RPBE predicts that volume diffusion of aluminum in ruthenium (remark: the same calculation in r2SCAN missed its lab check) has a migration barrier of the pair of substitutional Al and a vacancy on Ru sites of 1.97 eV.